Computed values

Formula, System, Method, Remark, Distance between the film's outermost cation plane and the first electrode plane [Å], First-layer buckling of the electrode [Å], σ_Bader (electrode half next to the interface) [e/nm²], Average atoms-in-molecules (AIM) charge q(O) of the film's outermost oxygen [e], Maximum protrusion of film oxygen beyond the film's outermost cations [Å]
(001)-oriented polar orthorhombic Hf0.5Zr0.5O2 (space group Pca2_1) between short-circuited titanium-terminated TiN(111) electrodes, "8 cation planes thick, ordered alloy, rock-salt TiN strained to fit the film, abrupt single-domain model, polarization counted from cubic fluorite, with V in place of all the outermost cations and 1/2 O added for each outermost cation at its top interface, polarized toward the top interface, at the interface that the polarization points toward", r2SCAN+rVV10, not checked against measurements; the film reconstructed here, 2.39, 0.21, 10.52, -1.33, 1.31
KNbO3(001) thin-film capacitor (polar tetragonal P4mm phase) with VN(001) electrodes at zero bias (short circuit), "16 cation planes thick, ending in NbO2 below and KO above, rock-salt VN strained to fit the film, started as one domain, polarized away from the top interface, at the interface that the polarization points toward", r2SCAN+rVV10, not checked against measurements, 2.08, 0.23, 1.17, -1.25, -0.02
(001)-oriented polar orthorhombic HfO2 (space group Pca2_1) between short-circuited titanium-terminated TiN(111) electrodes, "8 cation planes thick, rock-salt TiN strained to fit the film, abrupt single-domain model, polarization counted from cubic fluorite, with 1/2 O removed for each outermost cation at its top interface, polarized away from the top interface, at the interface that the polarization points away from", r2SCAN+rVV10, not checked against measurements, 2.71, 0.09, 3.51, -1.41, 1.58